Computed values

HSE06 on r2SCAN geometries gives an O atom (bonded to 1 In and 2 Ga; 2.95 Å from the defect) at an O vacancy (charge 0; the missing O was bonded to 3 In and 1 Ga; nearest metals Ga at 1.8 Å, In at 2.0 Å, In at 2.3 Å, In at 2.6 Å and Ga at 3.6 Å) in InGaZnO4 in the amorphous phase (remark: such values missed their lab check; a learned potential made the glass; it may ionize in a larger cell) a C_Q(¹⁷O) of 5.92 MHz.